DFT results

DFT-PBEsol gives the (11-20) face of BiIn5Ag2Ni2 [P3m1, #156] (thickness t = 9.0 Å) a specific surface energy of 0.61 J/m2.